## CdZn5S3Se3 (P3m1)
PBEsol results
formation energy from the elements: -0.70 eV/atom

## CaMgVI₆ (P312)
LDA results
formation energy from the elements: -1.41 eV/atom

## ordered AlAs₀.₂₅Sb₀.₇₅ (Amm2)
AM05 results
remark: doubtful: it includes the strain energy of another functional's geometry
formation energy from the elements: -0.15 eV/atom

## GaIn₄BAs₆ (Cm)
r²SCAN+D3(BJ) results
formation energy from the elements: -0.18 eV/atom

## MgScZr₂N (P4/mmm)
optB88-vdW results
formation energy from the elements: -0.87 eV/atom

## Ga₃AlN₂SbP (Cm)
PBEsol+D3(BJ) results
remark: doubtful: it includes the strain energy of another functional's geometry
formation energy from the elements: -0.15 eV/atom

## PtNbSe₄ (P2/m)
rVV10 results
formation energy from the elements: -0.44 eV/atom

## CoNiCuAl3 (P3m1)
PBEsol results
formation energy from the elements: -0.50 eV/atom

## Zr₃O₂S (P6₃/mmc)
r²SCAN results
formation energy from the elements: -2.20 eV/atom

## ordered Hf₁.₇₅Ti₀.₂₅N (Imm2)
PBEsol results
formation energy from the elements: -1.34 eV/atom

## TiLiB (Cmcm)
r²SCAN+SOC results
formation energy from the elements: -0.38 eV/atom

## CaAlNi₄ (F4̄3m)
r²SCAN results
formation energy from the elements: -0.19 eV/atom

## Cd₂TlPN₄ (Pmn2₁)
PET-OMat-S (machine-learned potential) results
formation energy from the elements: 0.11 eV/atom

## HfSiSe₄ (I4₁/amd)
r²SCAN results
formation energy from the elements: -0.84 eV/atom

## Nb₂SnS₃Se₃ (P3m1)
HSE06+D3(BJ) results
remark: doubtful: it includes the strain energy of another functional's geometry
formation energy from the elements: -0.82 eV/atom

## MgPbC₄N₄S₄ (I4̄)
LDA results
remark: doubtful: it relaxed to a cell whose proportions differ from the given one's by over 8%
formation energy from the elements: -0.13 eV/atom